First-principles data

Q: What does HSE06 give for an In atom (bonded to 4 O at 2.17 to 2.31 Å and 1 Zn at 2.65 Å; 1.9 Å from the defect's centre; 1.4 Å into the amorphous In3GaZn2O8 from the interface) at an O vacancy (charge 0; 0.4 Å into the amorphous HfO2 from the interface) in a stack of a-HfO2 on a-In3GaZn2O8 (remark: one small model of the interface)?
A: The intrinsic-atomic-orbital (IAO) charge of In (ground state) is 0.40 e.

Task: estimate the r2SCAN+rVV10 result for the band of the antisymmetric Hf-O stretch of O bonded to three Hf (mixed with the skeletal bend at Hf bonded to Cl and four O; Hf-O stretch of O bonded to two Hf; the 2nd highest in wavenumber of 3 such; one mode per cell) at the reacting site after the step O-H* + (O)2HfCl2* → (O)3HfCl* + HCl (earlier: HfCl4 binds at O-H and loses Cl as HCl, then the grafted group loses Cl as HCl to another O-H; one surface proton had also moved) on hydroxylated monoclinic HfO2(001) slab carrying 7.6 bridging OH groups per square nanometer (1.1 nm² per periodic cell) (remark: not checked against measurements; the product may have lower forms; less sure, as it couples to atoms that were held).
Answer: infrared intensity (per cell, field normal to the surface) 1.0 km/mol

Q: What does PBEsol ΔSCF on r2SCAN geometries give for a defect pair of hafnium replacing lanthanum and nitrogen replacing oxygen (Hf_La–N_O) in hexagonal lanthanum oxide in No. 164 (charge -2, on the O site with 4 La at 2.37 to 2.45 Å, atom: O with 1 Hf at 2.23 Å, 4 La at 2.75 to 2.80 Å and 2 O at 2.81 Å, 2.2 Å from the defect) (remark: such values missed their lab check)?
A: The core-level O 1s binding-energy shift (relative to the same site in the perfect crystal) is -0.03 eV and the core-level O 1s binding-energy shift (relative to the mean over O's sites in the perfect crystal) is -0.29 eV.

Q: What does r2SCAN give for an In atom (bonded to 6 O at 2.15 to 2.33 Å) in amorphous In-Zn oxide (In:Zn = 5:1) (defect-free, quenched sample 6) (remark: such values missed their lab check, which had only other elements; a learned potential made the glass)?
A: The quadrupole coupling C_Q of ¹¹⁵In is 91 MHz and the field-gradient asymmetry η is 0.71.